Calculated properties

We ran r²SCAN+rVV10 on rescaled rev-vdW-DF2 geometries on Sb in place of one Ti atom 1.8 Å below the Si-terminated C54-TiSi2(111) surface (axes a < b < c, Sb relaxes off the site) (remark: the same calculation in rev-vdW-DF2 missed its lab check on pure metals; the clean surface is partly reconstructed) and found that its ΔE for host + SbH3(g) → host with Sb in place of one Ti + 3/2 H2(g) + Ti(s) is 1.67 eV and its seg. energy (ref. like site at depth 4.7 Å, negative favors this site) is -2.41 eV.

When a single Pt dopant replacing a host atom 4.2 Å under the Ru(0001) surface is calculated with rev-vdW-DF2 (remark: this method missed its lab check on pure metals), the energy to replace one ruthenium atom with platinum using the elemental solids as reservoirs is -0.07 eV.

We ran rev-vdW-DF2 on one S-for-Si substitution 3.2 Å deep in Mo3Si(110) with Si termination (remark: this method missed its lab check on pure metals) and found that its E_sub (S from H2S(g) − H2(g), Si to Si(s)) is 2.06 eV.

When a substitutional W atom in the top layer of Ir(111) is calculated with r²SCAN+rVV10 on rescaled rev-vdW-DF2 geometries (remark: the same calculation in rev-vdW-DF2 missed its lab check on pure metals), the energy to replace one iridium atom with tungsten using the elemental solids as reservoirs is -0.79 eV and the seg. energy (ref. like site at depth 4.4 Å, negative favors this site) is 0.50 eV.

When a single S dopant replacing a host atom 2.1 Å under the Mo(110) surface is calculated with r²SCAN+rVV10 on rescaled rev-vdW-DF2 geometries (remark: the same calculation in rev-vdW-DF2 missed its lab check on pure metals), the E_sub (S from H2S(g) − H2(g), Mo to Mo(s)) is 1.49 eV and the seg. energy (ref. like site at depth 4.4 Å, negative favors this site) is 0.14 eV.

We ran RPBE on rescaled rev-vdW-DF2 geometries on W in place of one Si atom 0.5 Å below the Si-terminated tetragonal MoSi2(112) surface (remark: the same calculation in rev-vdW-DF2 missed its lab check on pure metals; metastable, as a structure with a displaced host atom lies lower) and found that its energy to replace one silicon atom with tungsten using the elemental solids as reservoirs is 2.36 eV and its seg. energy (ref. like site at depth 4.4 Å, negative favors this site) is -0.08 eV.

We ran RPBE on rescaled rev-vdW-DF2 geometries on Si in place of one Ti atom 5.1 Å below the Si/Ti-terminated Ti5Si3(0001) surface (Si relaxes off the site) (remark: the same calculation in rev-vdW-DF2 missed its lab check on pure metals) and found that its energy to replace one titanium atom with silicon using the elemental solids as reservoirs is 2.27 eV.

When the As_Co defect 0.1 Å beneath the Co/Si-terminated (100) surface of CoSi is calculated with rev-vdW-DF2 (remark: this method missed its lab check on pure metals; the clean slab may be magnetic; metastable, as the impurity lies lower away from the site), the E_f(As_Co) vs. AsH3(g) − 3/2 H2(g) and FM solid Co is -0.46 eV.

We ran rev-vdW-DF2 on Mg in place of one Ni atom 4.0 Å below the Ni/Si-terminated NiSi(111) surface (axes b < a < c) (remark: this method missed its lab check on pure metals) and found that its E_sub (Mg from Mg(s), Ni to FM Ni(s)) is 2.44 eV.

We ran BEEF-vdW on rescaled rev-vdW-DF2 geometries on a single Br dopant replacing a host atom 2.5 Å under the Cu(110) surface (remark: the same calculation in rev-vdW-DF2 missed its lab check on pure metals) and found that its E_sub (Br from HBr(g) − ½H2(g), Cu to Cu(s)) is 2.17 eV and its seg. energy (ref. like site at depth 3.7 Å, negative favors this site) is -0.09 eV.

We ran r²SCAN+rVV10 on rescaled rev-vdW-DF2 geometries on a single In dopant replacing a host atom 1.2 Å under the Rh(110) surface (remark: the same calculation in rev-vdW-DF2 missed its lab check on pure metals) and found that its ΔE for host + InH3(g) → host with In in place of one Rh + 3/2 H2(g) + Rh(s) is -3.05 eV and its seg. energy (ref. like site at depth 5.2 Å, negative favors this site) is -0.59 eV.

We ran rev-vdW-DF2 on Ni(111) (FM state) with O on one Ni site 4.0 Å deep (relaxed O position: off-site) (remark: this method missed its lab check on pure metals) and found that its substitution energy with O referenced to gas-phase H2O minus H2 and Ni to ferromagnetic bulk Ni is 3.00 eV.

When W occupying a single Al vacancy 5.5 Å below the γ-TiAl(110) surface with Al termination (4-atom cell indexing) is calculated with RPBE on rescaled rev-vdW-DF2 geometries (remark: the same calculation in rev-vdW-DF2 missed its lab check on pure metals), the energy to replace one aluminum atom with tungsten using the elemental solids as reservoirs is 0.89 eV.

When Ge substituting for one Ni atom at a depth of 2.1 Å in Al/Ni-terminated NiAl(110) is calculated with rev-vdW-DF2 (remark: this method missed its lab check on pure metals; metastable, as a structure with a displaced host atom lies lower), the E_sub (Ge from Ge(s), Ni to FM Ni(s)) is 1.86 eV and the seg. energy (ref. like site at depth 4.2 Å, negative favors this site) is -0.60 eV.

When I substituting for one Pt atom at a depth of 4.0 Å in Si-terminated PtSi(011) (axes chosen so that b < a < c) is calculated with BEEF-vdW on rescaled rev-vdW-DF2 geometries (remark: the same calculation in rev-vdW-DF2 missed its lab check on pure metals; a whole plane shifted sideways, so it may depend on the slab's size; metastable, as a structure with a displaced host atom lies over 1 eV lower), the E_sub (I from HI(g) − ½H2(g), Pt to Pt(s)) is 5.83 eV.

We ran rev-vdW-DF2 on Ti substituting for one Ir atom at a depth of 3.5 Å in Si-terminated IrSi(011) (axes chosen so that b < a < c) (remark: this method missed its lab check on pure metals) and found that its energy to replace one iridium atom with titanium using the elemental solids as reservoirs is -0.16 eV.